DFT results

Task: estimate the PBEsol on HSE06 geometries result for W on Hf's site next to a vacancy of O in monoclinic HfO2 (space group P21/c) (charge +1, spin 1/2, on the O site with 4 Hf at a mean 2.20 Å, about C1 symmetry, nucleus: Hf with 7 O at 2.03 to 2.26 Å, 3.55 Å from the atom with the most spin) (remark: hardly checked against measurements for such a metal; the isotropic part lacks core polarization).
Answer: ¹⁷⁷Hf isotropic hyperfine parameter a_iso 9.89 MHz and dipolar ¹⁷⁷Hf hyperfine coupling constant T (A∥ = a_iso + 2T) 0.63 MHz

Task: estimate the r2SCAN on HSE06 geometries result for a Sr–Sr defect pair (Sr_{Hf}–Sr_{Hf}) in ordered Hf0.5Zr0.5O2 (space group Pc) (polar orthorhombic phase, Hf and Zr in alternate (001) planes, charge -1, spin 1/2, about C1 symmetry, nucleus: Hf with 7 O at 2.04 to 2.28 Å, 3.11 Å from the atom with the most spin) (remark: this charge is never the stable one; the isotropic part lacks core polarization).
Answer: ¹⁷⁷Hf isotropic hyperfine parameter a_iso -5.49 MHz and dipolar ¹⁷⁷Hf hyperfine coupling constant T (A∥ = a_iso + 2T) -0.29 MHz